{"compound": "trigonal AuNi2InSb", "space_group": "P3m1", "method": "LDA", "mean atomic volume [Å^3/atom]": 16}